Relaxed structures from a DFT study of the aqueous cleavage of the Si-O bond of Si(OH)3-OSi(OH)3 (a cluster model of SiO2) by HF; no further explicit waters

They can include metastable forms and fragments. Learned potentials proposed many of the starting structures.

The reactants' complex (1 F, 7 H, 7 O and 2 Si atoms, singlet), relaxed in B3LYP-D4 in a continuum of water:
17
pbc="F F F"
O -3.054 0.223 0.4
Si -1.481 0.618 0.562
O -1.245 2.06 -0.161
O -1.124 0.602 2.155
O -0.507 -0.502 -0.1
Si 0.86 -1.326 -0.321
O 1.952 -0.155 -0.754
O 1.352 -2.157 0.986
O 0.713 -2.477 -1.456
F 1.438 2.27 -0.867
H -3.485 0.333 -0.461
H -0.332 2.298 -0.419
H -1.584 1.213 2.75
H 1.688 1.319 -0.84
H 1.538 -1.686 1.813
H 0.4 -2.24 -2.342
H 2.874 -0.394 -0.947

The products' complex (1 F, 7 H, 7 O and 2 Si atoms, singlet), relaxed in B3LYP-D4 in a continuum of water:
17
pbc="F F F"
O -0.066 -1.511 0.957
Si -0.16 -0.013 1.627
O 1.217 0.751 1.153
O -1.402 0.868 1.06
O -0.303 -0.196 3.235
Si 0.302 0.133 -2.181
O 0.596 -1.406 -1.762
O -1.211 0.603 -1.765
O 1.329 1.23 -1.582
F 0.477 0.184 -3.77
H -0.754 -2.167 1.154
H 2.076 0.389 1.425
H -1.494 0.937 0.086
H 0.405 -1.644 -0.826
H -1.965 0.041 -2.006
H 1.434 1.231 -0.604
H -0.482 0.571 3.801

An intermediate (1 F, 7 H, 7 O and 2 Si atoms, singlet), relaxed in B3LYP-D4 in a continuum of water:
17
pbc="F F F"
O 0.109 1.128 1.76
Si 1.1 -0.076 1.245
O 1.121 -1.233 2.391
O 2.646 0.4 1.025
O 0.426 -0.575 -0.136
Si -0.61 -0.289 -1.379
O -1.844 0.68 -0.045
O -1.94 -1.259 -1.517
O -0.539 1.211 -2.067
F 0.3 -1.075 -2.541
H 0.271 1.607 2.587
H 1.784 -1.939 2.346
H 2.862 0.994 0.29
H -1.35 1.056 0.723
H -1.848 -1.976 -2.162
H 0.029 1.256 -2.851
H -2.518 0.091 0.332
